First-principles data

r²SCAN predicts that hexagonal Dy3Co11B4 (space group P6/mmm, #191) has a mean Bader charge on dysprosium atoms of 1.52 e, a mean Bader charge on cobalt atoms of -0.23 e and a mean Bader charge on boron atoms of -0.50 e.